Simulation summary

r²SCAN run on HfIr₄Ni₄Zr₃ (space group Cm) finished: calculated E_g = 0.0 eV
HSE run on Ge₂HfNi₂Ti (space group Cm) finished: calculated E_g = 0.8 eV
MS1 run on RbSnInCl6 (space group P312), (11-20) surface, 10.6 Å film finished: calculated E_g = 3.5 eV
HSE run on Sn2BiSbSe5 (space group Cm), (010) surface, 5.8 Å film finished: calculated E_g = 1.6 eV
DFT-LDA run on D024 Ni₃Ti (0001) surface, 18.5 Å thick finished: calculated E_g = 0.0 eV
r2SCAN+rVV10 run on Al₂BaPt (space group R3m) finished: calculated E_g = 0.0 eV
HSE06+D3(BJ) run on S₆SnTiZr (space group P1) finished: calculated E_g = 1.3 eV
r2SCAN+D4+SOC run on AgZn2Ga (space group P4/mmm), (110) surface, 9.6 Å film finished: calculated E_g = 0.0 eV
HSE run on InSn₂Y₂ (space group P4/mbm) finished: calculated E_g = 0.0 eV
HSE run on Ge₆Mg₅O₂₄Zn₇ (space group P1) finished: calculated E_g = 4.6 eV
HSE run on AlMn₂Si, (100) film, thickness t ≈ 8 Å (ordered-cell indices), Ga substitution at the outermost Al sites finished: calculated E_g = 0.0 eV
MGGAC run on CrMnNb₂ (1 1 0) surface (space group Fm3̄m), 8.6 Å thick finished: calculated E_g = 0.0 eV
WC run on AuSe₃SrY (space group P2₁/m) finished: calculated E_g = 0.4 eV
DFT-LDA run on CdHg2Zn2Se5 (space group I-4m2) finished: calculated E_g = 0.0 eV
WC run on CdHgSiSe4 (space group I-4) finished: calculated E_g = 1.1 eV
r2SCAN+D3(BJ)+SOC run on CuGeSr (112̄0) surface (space group P6̄m2), 6.2 Å thick finished: calculated E_g = 0.0 eV
r²SCAN run on Cu₈Ge (space group I4/mmm) finished: calculated E_g = 0.0 eV
HSE run on high-temperature barium germanate (1 0 0) surface, 4.6 Å thick finished: calculated E_g = 5.4 eV
GGA-PBEsol run on ordered YIn₀.₂Al₀.₈ (1 1 0) surface (space group P4/mmm), 5.1 Å thick finished: calculated E_g = 0.0 eV
HISS+SOC run on CdCs₂GeTe₄ (1 0 0) surface (space group I4̄2m), 13.5 Å thick finished: calculated E_g = 1.9 eV
PBEsol+D3(BJ) run on CaZnO2 (space group P3121) finished: calculated E_g = 2.5 eV
WC run on CaO₆TeZn₂ (space group R3) finished: calculated E_g = 1.9 eV
HSE run on Pd₂VZn (1 1 0) surface (space group P4/mmm), 5.8 Å thick finished: calculated E_g = 0.0 eV
GW (G0W0 from r2SCAN) run on GeO₁₂SnW₂Zn₂ (space group P3̄) finished: calculated E_g = 3.9 eV